DFT results

Calculations on a two-dimensional crystal of orthorhombic NiFe2Te2 (space group Ibam, No. 72) (2 layers) with r²SCAN+rVV10 yield a density of states within about 0.2 eV of the Fermi energy of 0.615 states/eV per atom, a spin polarization near the Fermi level of -30.65 % and a max. atomic spin moment ms of 3.118 μ_B.

Calculations on a (10-11)-oriented surface of rhombohedral WB2 (tungsten diboride) (space group R-3m, No. 166) (12.3 Å film) with rev-vdW-DF2 yield a work function Φ of 4.85 eV.

With HSE, we obtain for a neutral Nb antisite on the Ti site (NbTi) in hexagonal Nb2Ti3Ge3 (space group P6_3/mcm, No. 193) (32-atom cell, from the pure elements) (remark: doubtful: it includes the strain energy of another functional's geometry) a formation enthalpy of 0.43 eV.

With GGA-PBEsol, we obtain for monoclinic HgPdTl2Cl6 (space group C2/m, No. 12) (remark: doubtful) an effective mass of electrons of 1.56 m0.

With HISS, we obtain for orthorhombic PbCuLuSe3 (space group Cmcm, No. 63) a calculated VBM–CBM gap of 2.21 eV.

Calculations on a (11-20)-oriented surface of 2H-CuYO2 (space group P6_3/mmc, No. 194) (3.5 Å film) with r²SCAN yield an electron affinity of 2.15 eV.

With GGA-PBEsol, we obtain for substitutional Bi on the Te site (BiTe) in orthorhombic AgLaSrS2Te (space group Cmcm, No. 63) (16.7% Bi) (remark: doubtful: the k-mesh, or the interpolation on it, may be too coarse) a net magnetic moment of the simulation cell (spin only) of 0.333 μ_B and a max. atomic spin moment ms of 0.085 μ_B.

Calculations on a (0 0 1)-oriented surface of tetragonal CeSF (cerium fluorosulfide) (space group P4/nmm, No. 129) (13.8 Å film) with GGA-PBEsol yield a work function Φ of 4.57 eV.

With GGA-PBEsol, we obtain for substitutional Ir on the Co site (IrCo) in cubic AuCo4Zr (space group F-43m, No. 216) (1 in 16) a ΔE_sub of -0.11 eV.

Calculations on monoclinic Cd2MgSTeSe (space group C2/c, No. 15) with r²SCAN (remark: doubtful: the cell and its end members may not have kept one structure) yield a mixing energy relative to MgCd2SSe2 and MgCd2STe2 in the Immm structure of 9.142 meV per atom.

With GGA-PBEsol, we obtain for Li substituting for Zn (site 1 of 2) in Cu13Zn3 (space group P-6m2) (1 in 9) a density of states within about 0.4 eV of the Fermi energy of 0.289 states/eV per atom.

With GGA-PBEsol, we obtain for tetragonal Cu2SrAsSb (space group P4/nmm, No. 129) (remark: without LO-TO splitting) a highest Γ-point phonon frequency of 203 cm-1.

With PBEsol+D3(BJ), we obtain for a (0 1 0)-oriented surface of monoclinic AlGaSSe2 (space group Cc, No. 9) (23.0 Å film) (remark: doubtful: it includes the strain energy of another functional's geometry) a specific surface energy of 0.62 J m⁻².

Calculations on monoclinic NbTaY6O14 (space group C2, No. 5) with SCAN yield an effective mass of electrons of 1.39 m0.

With r²SCAN, we obtain for substitutional Mn on the Sn site (MnSn) (next to 2 Ge and 2 Sn) in monoclinic ordered Sn0.4Ge0.6 (space group C2, No. 5) (1 in 12) a density of states within about 0.4 eV of the Fermi energy of 0.164 states/eV per atom, a spin polarization near the Fermi level of 26.24 %, a net magnetic moment of the simulation cell (spin only) of 3.388 μ_B and a max. atomic spin moment ms of 4.003 μ_B.

With r²SCAN, we obtain for tetragonal ordered In0.8Ga0.2As (space group I-4, No. 82) (remark: doubtful: the gap is so narrow that the bands may be inverted) an effective mass of electrons of 0.01 m0.